- orthorhombic ThAu2Al2 [#67], Cu(Au) (5-fold site), 1 in 12: r2SCAN+D3(BJ) electronic DOS in a window of about ±0.4 eV centered on the Fermi energy 0.371 states/eV per atom
- hexagonal CaHgGeSb2 [#187], Sc(Ca), 12.5% Sc: GGA-PBEsol (remark: doubtful: the cells may differ in a second way, such as a distortion that only some of them made, so their differences needn't come from the stated change) electronic DOS in a window of about ±0.4 eV centered on the Fermi energy 0.407 states/eV per atom